Computed values

r2SCAN predicts that a (101)-oriented surface of La-Y-Ga compound La4YGa5 (P4/mmm) (14.4 Å thick layer) has a work function of 3.3 eV.
PBEsol predicts that a (10-11)-oriented surface of Ti-In compound Ti3In2 (R-3m) (7.8 Å thick layer) has a work function of 4.2 eV.
r2SCAN predicts that a (10-10) film of vanadium molybdenum silicide (VMoSi) (thickness ≈ 12 Å, indices referred to the ordered cell, Zr substituted for the outermost V) has a work function of 4.4 eV.
PBEsol gives the (11-20) surface of CoPt2Ni2Si4 (P3m1) (3.9 Å film) a work function of 4.9 eV.
r2SCAN gives a (100)-oriented surface of Sr-Ca-Zn compound Sr2CaZn9 (C2/m) (13.5 Å thick layer) a work function of 2.8 eV.
HSE06 gives a (100)-oriented surface of tantalum cobalt boride (TaCo2B4) (Immm) (7.6 Å thick layer) a work function of 5.2 eV.
LDA predicts that a (001) film of Mo-Ni compound MoNi2 (t ≈ 11 Å, outermost Ni atoms replaced with Si) has a work function of 5.1 eV.
MS0 gives a (100) film of strontium indium nitride (SrInN) (thickness ≈ 10 Å, indices referred to the ordered cell, Ag substituted for the outermost In) a work function of 3.0 eV.
r²SCAN+SOC gives a (11-20)-oriented surface of gold indium antimonide (AuInSb) (P3m1) (10.1 Å thick layer) a work function of 4.5 eV.
HSE12s gives a (100) film of cobalt silicide (Co3Si) (roughly 8 angstroms thick) (remark: doubtful) a work function of 4.3 eV.
HISS predicts that a (10-10)-oriented surface of Ba-Rh-In compound BaRh2In (R-3m) (8.0 Å thick layer) has a work function of 3.3 eV.
optB88-vdW gives a (010) film of Sr-Pd-Cu compound Sr3PdCu (thickness ≈ 8 Å, indices referred to the ordered cell, Ba substituted for the outermost Sr) a work function of 2.6 eV.